DFT results

formula; space group; system; method; remark; result; measured
Ag2CdSiS4; Pmn21; (230) surface; r2SCAN+rVV10; perhaps lowered by a distortion; surface energy σ 0.43 J m-2; -
W5N6 (11-21) surface; P63/mcm; -; r2SCAN; -; electron work function 4.72 eV; -
Tl3P11; Cm; -; r2SCAN; -; K0 20 GPa; -
NaSrLaBr6; P3; wavelength: 193, thickness: 1000, diameter: 30, bias: 2, gap: HSE06, bands: hse06; a photodiode's simulation (drift-diffusion, with HSE06's gap and carriers and r2SCAN's spectrum); -; "photodetector bandwidth 0.496 GHz; QE (λ = 193 nm) 100 %; product of 3 dB bandwidth and QE 0.50 GHz; J_sat 78.9 A/cm²"; -
gadolinium tungstate; Pbcn; -; r2SCAN; -; "theoretical density 4.73 g/cc; energy above the convex hull of competing phases 32 meV per atom; cohesive energy 6.69 eV per atom"; Gd2W3O12 (C2/c): density = 7470 kg/m³
Fe2Ni8Ge; C2/m; -; r2SCAN; -; magnetic moment per atom 0.95 μB per atom; -
Rb4HfO4; P-1; (110) surface; r2SCAN; -; surface energy σ 0.34 J m-2; -
ZrCuSiAs-type LaZnAsO; -; -; Boltzmann equation in r2SCAN; -; "r2SCAN BTE coherent share of κ_lat at room temperature 3.00 %; ratio of κL in the most conductive direction to that in the least conductive at room temperature (Boltzmann transport, r²SCAN) 2.45; smallest principal value of the lattice thermal conductivity tensor at room temperature from the Boltzmann transport equation with r²SCAN 3.12 W/(m K); mean relative phonon linewidth at room temperature (BTE, r2SCAN) 2.00 %; Tr(κL)/3 (r2SCAN, T = 300 K) 6.1 W/(m K)"; -